Calculated properties

At the hybrid DFT (HSE06) level, the (100) facet of AgGa₂Rh₂ (P4/mbm, #127) (3.5 Å thin film) shows a D(E) averaged from about 0.2 eV below to about 0.2 eV above EF of 0.302 states/eV per atom.
According to PET-OMat-S (machine-learned potential), a neutral Pt-on-Mo antisite (PtMo) (site 1 of 4) in AgMo₉Pt₂ (P2/m, #10) (24-atom simulation cell, with respect to the elemental phases) has an energy of formation of -0.73 eV.
At the HSE06+D3 level, ordered ZrBr₁.₅Cl₀.₅I₂ (P1, #1) shows an average volume per atom of 38.8 A^3/atom.
At the HISS level, an ultrathin sheet of OPoTh (P4/nmm, #129) (2-layer slab) shows an electron affinity of 4.12 eV.